First-principles data

Compound & Symmetry & Case & Method & Remark & Surface energy [J/m2] \\
\hline
WRhPt & I4mm & (100) facet, 11.0 Å film & GGA-PBEsol & - & 3.03 \\
BiGaO3 & Pnma & (100) facet, 8.4 Å film & r²SCAN & - & 0.83 \\
SrHF & P4/nmm & (101) facet, 13.3 Å film & LDA & doubtful: it includes the strain energy of another functional's geometry & 0.46 \\
Ca3Ag2 & P4/mbm & (100) surface, 8.0 Å film & r2SCAN+SOC & - & 0.70 \\
PdPtGe & P6_3mc & (10-10) facet, 10.6 Å film & r²SCAN & - & 1.73 \\
Cu2CdSiS2Te2 & Fmm2 & (110) facet, 11.5 Å film & HSE06 & - & 0.32 \\
AmI2 & P2_1/c & (001) facet, 11.4 Å film & GGA-PBEsol & - & 0.30 \\
Y3Cu4Si2 & C2/m & (110) surface, 7.6 Å film & GGA-PBEsol & - & 1.70 \\